Calculated properties

crystal & symmetry & case & method & remark & result \\
\hline
CuGePSe & R3m & - & HSEsol & - & DOS near E$_{F}$ (about ±0.2 eV) 0.031 states/eV per atom \\
ReSnS$_{2}$Se$_{2}$ & P$\bar{6}$m2, No. 187 & - & r2SCAN+rVV10 & - & DOS near E$_{F}$ (about ±0.2 eV) 0.405 states/eV per atom \\
PtAlSn & F-43m & - & hybrid DFT (HSE06) & - & DOS near E$_{F}$ (about ±0.2 eV) 0.288 states/eV per atom; mean Fermi velocity ⟨v$_{F}$⟩ 11.48 10⁵ m/s; polycrystalline shear modulus in the Voigt-Reuss-Hill approximation 39.19 GPa; modulus of elasticity (Hill average) 107.0 GPa; single-crystal elastic constant C11 177.2 GPa; single-crystal elastic constant C12 109.8 GPa \\
AuPtZn$_{2}$Ba & I4mm, No. 107 & - & rMS-RPBEl & - & DOS near E$_{F}$ (about ±0.2 eV) 0.428 states/eV per atom \\
NiPdIn$_{2}$ & P4/mmm, No. 123 & strained +4.5% in shear between [001] and [100] & DFT (r2SCAN) & - & DOS near E$_{F}$ (about ±0.2 eV) 0.379 states/eV per atom; mean Fermi velocity ⟨v$_{F}$⟩ 8.294 10⁵ m/s; E$_{strain}$ 6.273 meV per atom; shearing stress 2.800 GPa \\
PdCu & P3m1, No. 156 & - & r2SCAN+SOC & - & DOS near E$_{F}$ (about ±0.2 eV) 0.543 states/eV per atom; mean Fermi velocity ⟨v$_{F}$⟩ 5.609 10⁵ m/s \\
Ge3S2Se2Te2 & P3m1 & - & hybrid DFT (HSE06) & - & DOS near E$_{F}$ (about ±0.2 eV) 0.442 states/eV per atom \\
AuPtZr$_{2}$ & P4/mmm, No. 123 & - & DFT (r2SCAN) & - & DOS near E$_{F}$ (about ±0.2 eV) 1.038 states/eV per atom; mean Fermi velocity ⟨v$_{F}$⟩ 5.060 10⁵ m/s; single-crystal elastic constant C11 174.9 GPa; single-crystal elastic constant C12 104.6 GPa; single-crystal elastic constant C13 162.3 GPa; single-crystal elastic constant C33 216.4 GPa \\
Ni$_{2}$Sr$_{2}$Si$_{5}$Ge & Amm2, No. 38 & P = 6 GPa & r2SCAN+rVV10 & - & DOS near E$_{F}$ (about ±0.2 eV) 0.273 states/eV per atom \\
FeMgF$_{6}$ & R$\bar{3}$, No. 148 & biaxially strained by +2.4% in the (0001) plane & PBEsol+U & - & DOS near E$_{F}$ (about ±0.2 eV) 0.595 states/eV per atom; spin polarisation in the vicinity of the Fermi level 100 %; largest local magnetic moment (spin contribution) 3.822 Bohr magnetons \\
Ag$_{3}$BaGe & I4mm, No. 107 & - & DFT (LDA) & - & DOS near E$_{F}$ (about ±0.2 eV) 0.397 states/eV per atom \\
SnTaSSe$_{3}$ & P3m1, No. 156 & strained +1.5% in shear between [11$\bar{2}$0] and [1$\bar{1}$00] & r2SCAN+D3(BJ)-ATM & - & DOS near E$_{F}$ (about ±0.2 eV) 0.365 states/eV per atom; E$_{strain}$ 0.824 meV per atom; shearing stress 0.739 GPa \\
Nb2GaC MAX phase & P63/mmc & +2.4% biaxial strain in the (10-10) plane & GAM & - & DOS near E$_{F}$ (about ±0.2 eV) 0.417 states/eV per atom; E$_{strain}$ 16.97 meV per atom; avg. in-plane stress (+ = tension) 7.908 GPa \\
Fe3PdO & Pm-3m & on the lattice of Fe3PdN & MS-PBEl & - & DOS near E$_{F}$ (about ±0.2 eV) 0.729 states/eV per atom; spin polarisation in the vicinity of the Fermi level -74.76 %; largest local magnetic moment (spin contribution) 2.679 Bohr magnetons \\
Sc2Ni2Ge & Immm & +1% biaxial strain in the (010) plane & DFT (LDA) & - & DOS near E$_{F}$ (about ±0.2 eV) 0.698 states/eV per atom; E$_{strain}$ 2.139 meV per atom; avg. in-plane stress (+ = tension) 2.351 GPa \\
VZrSe$_{3}$Te & P3m1, No. 156 & - & rVV10 & - & DOS near E$_{F}$ (about ±0.2 eV) 0.495 states/eV per atom; spin polarisation in the vicinity of the Fermi level 68.44 %; polycrystalline shear modulus in the Voigt-Reuss-Hill approximation 18.58 GPa; modulus of elasticity (Hill average) 47.23 GPa; single-crystal elastic constant C11 83.76 GPa; single-crystal elastic constant C12 33.53 GPa \\
AuMnSc$_{2}$C & P4/mmm, No. 123 & - & PBEsol+SOC & not the ground state & DOS near E$_{F}$ (about ±0.2 eV) 0.712 states/eV per atom; largest local magnetic moment (spin contribution) 2.652 Bohr magnetons; highest atom-resolved orbital moment m$_{L}$ in absolute value 0.036 Bohr magnetons \\
NbWMo4 & Cmmm & - & hybrid DFT (HSE06) & - & DOS near E$_{F}$ (about ±0.2 eV) 0.410 states/eV per atom; polycrystalline shear modulus in the Voigt-Reuss-Hill approximation 133.7 GPa; modulus of elasticity (Hill average) 345.8 GPa; Poisson's ratio (Hill) 0.294; polycrystalline longitudinal elastic wave velocity v$_{l}$ 6.290 km s⁻¹; transverse sound velocity v$_{t}$ of the polycrystalline aggregate 3.400 km s⁻¹ \\
Cu$_{2}$LaBaSb$_{2}$ & P$\bar{3}$m1, No. 164 & - & DFT-PBEsol & - & DOS near E$_{F}$ (about ±0.2 eV) 0.595 states/eV per atom; polycrystalline shear modulus in the Voigt-Reuss-Hill approximation 37.09 GPa; modulus of elasticity (Hill average) 93.25 GPa; single-crystal elastic constant C11 128.7 GPa; single-crystal elastic constant C12 45.36 GPa; single-crystal elastic constant C13 39.19 GPa \\
PtRh$_{4}$Ti & F$\bar{4}$3m, No. 216 & - & DFT-PBEsol & - & DOS near E$_{F}$ (about ±0.2 eV) 1.519 states/eV per atom; polycrystalline shear modulus in the Voigt-Reuss-Hill approximation 95.36 GPa; modulus of elasticity (Hill average) 253.2 GPa; single-crystal elastic constant C11 355.2 GPa; single-crystal elastic constant C12 189.5 GPa; single-crystal elastic constant C44 104.7 GPa \\
Ag$_{3}$Pd & P6$_{3}$/mmc, No. 194 & - & PBEsol+SOC & - & DOS near E$_{F}$ (about ±0.2 eV) 0.291 states/eV per atom \\
BaCaGeBi & Pmmm, No. 47 & with the lattice vectors of BaCaSnBi & DFT-PBEsol & - & DOS near E$_{F}$ (about ±0.2 eV) 0.507 states/eV per atom; mean Fermi velocity ⟨v$_{F}$⟩ 7.296 10⁵ m/s \\
RhIr$_{3}$ & P4/mmm, No. 123 & - & r2SCAN+SOC & - & DOS near E$_{F}$ (about ±0.2 eV) 0.981 states/eV per atom; mean Fermi velocity ⟨v$_{F}$⟩ 5.477 10⁵ m/s \\
Al$_{4}$Ti & I4/mmm, No. 139 & - & DFT-PBEsol & - & DOS near E$_{F}$ (about ±0.2 eV) 0.497 states/eV per atom \\
Sc$_{6}$Ca$_{2}$O & Fm$\bar{3}$m, No. 225 & - & DFT-PBEsol & - & DOS near E$_{F}$ (about ±0.2 eV) 1.525 states/eV per atom; polycrystalline shear modulus in the Voigt-Reuss-Hill approximation 16.65 GPa; modulus of elasticity (Hill average) 44.17 GPa; single-crystal elastic constant C11 49.85 GPa; single-crystal elastic constant C12 38.60 GPa; single-crystal elastic constant C44 33.09 GPa \\
Zr$_{3}$B$_{4}$ & Immm, No. 71 & with the lattice vectors of Nb$_{3}$B$_{4}$ & r2SCAN+D3(BJ)-ATM & - & DOS near E$_{F}$ (about ±0.2 eV) 0.387 states/eV per atom \\
Zr$_{2}$Cu & C2/m, No. 12 & P = 5 GPa & DFT (LDA) & - & DOS near E$_{F}$ (about ±0.2 eV) 0.979 states/eV per atom \\
In$_{2}$BiSbTe$_{6}$ & Pm, No. 6 & biaxially strained by -1.5% in the (001) plane & PBEsol+D3(BJ) & - & DOS near E$_{F}$ (about ±0.2 eV) 0.107 states/eV per atom \\
CuRuP & F$\bar{4}$3m, No. 216 & - & DFT-PBEsol & - & DOS near E$_{F}$ (about ±0.2 eV) 0.485 states/eV per atom; mean Fermi velocity ⟨v$_{F}$⟩ 6.167 10⁵ m/s; polycrystalline shear modulus in the Voigt-Reuss-Hill approximation 67.85 GPa; modulus of elasticity (Hill average) 184.0 GPa; single-crystal elastic constant C11 300.1 GPa; single-crystal elastic constant C12 169.5 GPa \\
Au$_{3}$Mg & I4/mmm, No. 139 & with the lattice vectors of TiAu$_{3}$ & DFT-PBEsol & - & DOS near E$_{F}$ (about ±0.2 eV) 0.282 states/eV per atom; mean Fermi velocity ⟨v$_{F}$⟩ 12.35 10⁵ m/s; ħω_p (directional average) 8.254 eV; Drude ħω_p (ab-plane component) 8.162 eV; ω$_{p}$ ∥ c 8.436 eV; direction-averaged ρλ 9.123 10⁻¹⁶ Ω m² \\
InGeGaTe$_{3}$ & I4mm, No. 107 & - & hybrid DFT (HSE06) & doubtful: the average over energy may be far from the value at the Fermi level itself, and can even change the other way & DOS near E$_{F}$ (about ±0.2 eV) 0.325 states/eV per atom \\
MnFeCoSn & Pmmm & on the lattice of MnCoRuSn & OFR2 & - & DOS near E$_{F}$ (about ±0.2 eV) 0.968 states/eV per atom; mean Fermi velocity ⟨v$_{F}$⟩ 2.321 10⁵ m/s; spin polarisation in the vicinity of the Fermi level -28.09 %; largest local magnetic moment (spin contribution) 3.245 Bohr magnetons \\